G0W0 with spin-orbit coupling gives monoclinic Na$_2$GeS$_3$ (P2$_1$/c, monoclinic) a theoretical E$_{gap}$ of 4.46 eV.
DFT-PBEsol predicts that Zr2B2C (P63/mmc) has a volume per atom of 11.2 Å³ per atom.